Calculated properties

surface Si vacancy on Si-terminated RhSi(111) (B20 structure), ideal cut, lowest-energy termination by r²SCAN (remark: not checked against measurements; this ideal face wouldn't be stable in equilibrium) => harmonic transition state theory attempt frequency 6.0 THz, saddle-point unstable-mode frequency (absolute value) 3.0 THz
CuPtAsS₂ [Cmc2₁], r2SCAN structure, axes a < c < b by r²SCAN + SOC + Boltzmann transport with a constant mean free path (remark: the same calculation in r2SCAN missed its lab check; its Fermi surface is small, so slight doping could change this greatly; it has a gap, or nearly one, in some functional, so may be no metal) => ordinary RH (B ∥ a, B → 0, 295 K) -464 ×10⁻¹⁰ m³/C, ordinary low-field Hall coefficient RH for B ∥ b at 295 K (negative for electrons) -166 ×10⁻¹⁰ m³/C, low-field ordinary Hall coeff. (295 K, B ∥ c, n-type negative) -94.5 ×10⁻¹⁰ m³/C, ordinary ⟨RH⟩ (295 K, B → 0, orientation average) -242 ×10⁻¹⁰ m³/C
the aqueous cleavage of the P-O bond of [PH(O)2-OPH(O)2]²⁻ by water, 3 further explicit waters, in pure water, associative path by ωB97M-V/SMD//B3LYP-D4 (remark: this method missed its lab check; continuum solvation is poor at so high a charge) => electronic energy of the pre-reaction complex with respect to the separated reactants -55.5 kJ/mol, relative electronic energy of TS1 (P–O formation and 2 H transfers, separated reactants taken as zero) 82.6 kJ/mol, ΔE_elec of the intermediate (adduct) vs. separated reactants 42.7 kJ/mol, electronic energy of the second transition state (P–O bond breaking) with respect to the isolated reactants 49.7 kJ/mol, E_elec(PC) rel. to isolated reactants -82.2 kJ/mol
B2 ScRu [Pm-3m], averaged over orientations, single crystal with fully diffuse surfaces by r²SCAN + a Boltzmann size-effect model (remark: not checked against measurements; its bulk resistivity comes from a calculation that missed its lab check) => resistivity of a 5 nm wide square wire at 295 K 21.0 uOhm cm, resistivity of a 10 nm wide square wire at 295 K 13.8 uOhm cm, resistivity of a 20 nm wide square wire at 295 K 10.1 uOhm cm, resistivity of a 50 nm wide square wire at 295 K 7.96 uOhm cm
diamond-cubic Ge [Fd-3m], Se on Ge's site, net spin 0 μB at charge +2 and 1 μB at charge +1 by DD-r²SCAN => trap level Et − Ev (+2/+1) 0.20 eV, trap depth Ec − Et (+2/+1) 0.50 eV [observed: Ge (Fd-3m): defect level above the valence band 0.22 eV (single crystal, for Se, double donor, singly ionised Se+ level, Fermi level spectroscopy), defect level below the conduction band 0.268 eV (for Se, double donor, neutral charge state, photoconductivity spectroscopy)]
β-Si3N4(0001) with 6.0 NH2 and 6.0 NH per nm², etch step (*N)2(*NH)SiF + HF(g) + H2O(g) → (*N)2SiF2···*NH2 + H2O(g) (HF adding across the Si-N back bond (to *NH), with H2O as the proton's relay; biaxially strained by +4%), 1.62 nm² cell by rev-vdW-DF2//r²SCAN+rVV10 (remark: r2SCAN+rVV10 missed its lab check on barriers; the saddle covers only part of the step) => energy barrier from the adsorbed reactants to the transition state 1.11 eV, saddle-point energy relative to the separated-reactant asymptote -0.05 eV, reverse barrier height measured from the adsorbed product state 0.50 eV, max(E_later − E_earlier) over all pairs of states on the reaction pathway, desorption included 1.18 eV
product complex of the gas-phase protolysis Al(CH3CH(CH3)O)(CH3)2 + HCOOH → Al(HCOO)(CH3)2 + CH3CH(CH3)OH, singlet by ωB97X-D3(BJ) => r(Al–O) of the scissile bond 1.91 angstrom, Mayer bond index of the Al-O bond that the reaction cleaves 0.59, r(H–O) of the scissile bond 2.46 angstrom, Mayer bond index of the H-O bond that the reaction cleaves 0.00, Al–O distance (bond formed in the reaction) 1.84 angstrom, Al-O Mayer bond order (bond formed by the reaction) 0.74
H-passivated Si(111), reaction SiH4(g) + H* → SiH3* + H2(g) (exchange with a surface group; the molecule's Si atom gives one of its own H atoms to the leaving group, and takes the surface's) at a surface Si atom, 1.15 nm² cell by transition-state theory on ωB97M-V//r²SCAN+rVV10 (remark: not checked against measurements) => decadic logarithm of the rate per available site in 1/s, from the gas phase over the barrier, at 1 Torr and 400 °C -11.7, decadic logarithm of the rate per available site in 1/s, from the gas phase over the barrier, at 1 Torr and 600 °C -7.6, decadic logarithm of the rate per available site in 1/s, from the gas phase over the barrier, at 1 Torr and 800 °C -4.9, decadic logarithm of the rate per available site in 1/s, from the gas phase over the barrier, at 1 Torr and 1000 °C -3.1
the gas-phase abstraction In(CH3)3 + H → In(CH2)(CH3)2 + H2 by PBE0-D3(BJ)//ωB97X-D3(BJ) (remark: the same calculation in ωB97M-V missed its lab check on activation energies) => activation enthalpy at 298 K relative to the separated reactants on the doublet surface 20.1 kJ/mol
hydrogen-terminated Si(001)-2×1 surface with an in-plane strain of −3.0%, neutral Sb atom on Si's site, 2.22 nm² cell by HSE06-D3(BJ)//r²SCAN+rVV10 (remark: a state is metallic, and so sensitive to the k-mesh; its electronic state is in doubt; its k-points omit Γ, so the gap may be too wide) => theoretical gap of the thin slab with its surface states (with Sb in the sixth atomic layer) 0.05 eV, theoretical gap of the thin slab with its surface states (with Sb in the ninth atomic layer) 0.05 eV
B2 CaCd [Pm-3m], r2SCAN structure by LAK + Boltzmann transport with a constant mean free path (remark: the same calculation in r2SCAN missed its lab check) => ordinary RH (295 K, B → 0) 0.422 ×10⁻¹⁰ m³/C
low quartz (SiO₂), P-B pair (P_Si–B_Si), in its lowest form at each charge by HSE (remark: its two charges lie on unlike sites or axes; not checked against measurements) => trap level Et − Ev (+1/0) 0.67 eV, dε(+1/0)/dP, referenced to the VBM 90 meV/GPa, pressure coefficient of EC − ε(+1/0) 15 meV/GPa
thermal ALD of Ru on Ru(0001) from RuOF4, then HCOOH, doses: 10 Pa for 2 s then 100 Pa for 10 s, with 5 s purges by a mean-field microkinetic model on optB88-vdW//rev-vdW-DF2 (worse than guessing on published processes) (remark: this model missed its lab check; no growth of Ru, with solid RuO2 favoured; that may be false, as this functional puts deposition too far uphill) => net GPC (Ru, 100 °C) 0.00 atoms/nm²
gas-phase reaction [Sc(NMe2)3]2 → 2 Sc(NMe2)3 by PBE0-D3(BJ) (remark: not checked against measurements) => dissociation enthalpy ΔH at 298 K 248.7 kJ/mol, reaction entropy ΔSr (298 K, 1 bar) 194 J/(mol K)
a free-standing (100) film of 6 cation layers cut from non-polar orthorhombic (Pbcn) HfO2, indexed on a 4.9 × 5.7 × 5.2 Å cell, with 1 × (O replaced by 2 F) on each face per 30 Å² cell by HSE06 on r²SCAN+rVV10 geometries (remark: not checked against measurements; the k-mesh can miss a band edge) => VBM depth below the mean vacuum level of the two faces 9.50 eV, electron affinity referenced to the mean vacuum level of the two surfaces 3.12 eV, theoretical bandgap energy (counting any surface states) 6.39 eV
pre-reactive complex for the protonolysis reaction Zn(C₂H₅)₂ + CH₃OH → Zn(C₂H₅)(CH₃O) + C₂H₆ in the gas phase, singlet by r²SCAN-D4//ωB97X-D3(BJ) (remark: not checked against measurements) => enthalpy at 298 K with respect to the infinitely separated reactants -31.2 kJ/mol
elementary step NHNH* → 2NH* on the Ir(211) surface by optB88-vdW//rev-vdW-DF2 (remark: not checked against measurements) => energy of reaction with all species adsorbed separately -1.07 eV
gaseous MoCl2(OH)⁻, quintet, anion of: dichloro(hydroxo)molybdenum by r²SCAN-D4//ωB97X-D3(BJ) => Eel(S = 1) − Eel(S = 2) 0.57 eV
InGaZnO₄ quenched into the amorphous state at 3 K ps⁻¹, O atom (bonded to 1 In, 1 Ga and 1 Zn; 3.34 Å from the defect) at interstitial H (charge -1; as H on metal; nearest metals Zn at 1.8 Å, In at 2.0 Å, In at 2.4 Å, Ga at 2.7 Å and Ga at 2.7 Å) by r²SCAN (remark: such values missed their lab check; a learned potential made the glass; usually not the lowest form at this charge) => ¹⁷O NMR quadrupolar coupling parameter C_Q 4.66 MHz, η (EFG) 0.83
a-Al₂O₃ with a surface OH coverage of 7.2 per nm², MoO2Cl2 adsorbed on a full inhibitor layer of aniline (bound by aniline + OH* → C6H6N* + H2O; 4.5 per nm²), less one molecule per cell,, 1.11 nm² cell by transition-state theory on optB88-vdW//r²SCAN+rVV10 (remark: not checked against measurements; one patch of a glass that a learned potential made; the slab has a lower form; with estimated vibrations) => log10 k_des (k_des in s⁻¹) for desorption of the intact molecule at 250 °C 11.7
hydroxylated (111) surface of bixbyite-type In₂O₃ with a bridging OH coverage of 3.4 nm⁻², N atom (in C9H24HfN3; bonded to 2 C and Hf, and to In of the surface) of the adsorbed product of the step O-H* + Hf(NEtMe)4 → O-Hf(NEtMe)3* + HNEtMe, coverage 0.56 per nm² by r²SCAN ΔSCF on r²SCAN+rVV10 geometries (remark: its lab check passed, but had no case like this; the product may have lower forms) => N 1s XPS binding energy referred to the vacuum level of the surface before adsorption and calibrated to a single measured peak 401.95 eV
MgO(111) after surface hydroxylation, with 13.1 OH/nm² in bridging positions, surface O atom (bonded to 6 Mg; 2.3 Å below the surface's top heavy atom; one of 12 alike) by r²SCAN ΔSCF on r²SCAN+rVV10 geometries => vacuum-referenced O 1s core-level binding energy calibrated against one experimental peak 532.23 eV
(100)-oriented Si₀.₅Ge₀.₅ with every surface dimer passivated as Si–OH and Ge–H, on alternate sides of the dimer row, etch step (*Ge)(*GeH)(*Si)Si(OH) + HF(g) → (*Ge)(*GeH)SiF(OH) + *SiH (HF breaking the Si-Si back bond), at the Si that starts bonded to O at 1.66, Si at 2.36, Ge at 2.40 and Ge at 2.47 Å, whose 2.36 Å bond breaks, 1.22 nm² cell by r²SCAN+rVV10 (remark: its k-points omit Γ, so the gap may be too wide; one random arrangement of the alloy) => slab valence band maximum (VBM) including surface states, relative to vacuum, before reaction -4.73 eV, E_LUMO − E_vac of the slab before reaction -3.24 eV
gaseous Me-amd, name: the neutral radical of the N,N'-dimethylacetamidinato ligand by binary-encounter-Bethe (BEB) theory on Hartree-Fock orbitals with an ωB97M-V threshold (remark: not checked against measurements) => electron collisional ionisation rate coefficient in a Maxwellian plasma with kT_e = 2 eV 2.2e-16 m³/s, electron collisional ionisation rate coefficient in a Maxwellian plasma with kT_e = 3 eV 1.9e-15 m³/s, electron collisional ionisation rate coefficient in a Maxwellian plasma with kT_e = 5 eV 1.4e-14 m³/s, electron collisional ionisation rate coefficient in a Maxwellian plasma with kT_e = 10 eV 8.2e-14 m³/s